When ScCu2PS2 [I4/mmm] is calculated with MACE-MPA-0 (machine-learned potential), the shear modulus (Hill average) is 18.48 GPa, the Young's modulus (Hill average) is 51.15 GPa, the elastic constant C11 is 112.0 GPa, the elastic constant C12 is 48.69 GPa, the elastic constant C13 is 47.40 GPa and the elastic constant C33 is 159.1 GPa.
When ordered Ga0.5Al0.5As [P3m1, no. 156] is calculated with DFT (PBE), the shear modulus (Hill average) is 39.20 GPa, the Young's modulus (Hill average) is 97.66 GPa, the elastic constant C11 is 121.9 GPa, the elastic constant C12 is 41.26 GPa and the elastic constant C13 is 27.38 GPa.